Calculated properties

| crystal | space group | method | calculated least direct gap [eV] |
|---|---|---|---|
| SrSe₃ | Pca2₁, No. 29 | DFT-HSE06 | 1.41 |